First-principles data

Within r2SCAN+rVV10, CuTeSeCl in P21/c is found to have an elastic stiffness C11 of 65.7 GPa, an elastic stiffness C12 of 23.6 GPa, an elastic stiffness C13 of 16.5 GPa, an elastic stiffness C22 of 26.4 GPa, an elastic stiffness C23 of 13.8 GPa and an elastic stiffness C33 of 30.5 GPa.